Computed values

Task: estimate the r2SCAN meta-GGA result for the SnS-type phase of monolayer SnS (subjected to -1% biaxial strain, after structural optimization of a polar input geometry) (remark: not checked against measurements).
Answer: 2D stress along the armchair axis (positive if tensile) -0.31 N/m and 2D stress along the zigzag axis (positive if tensile) -0.59 N/m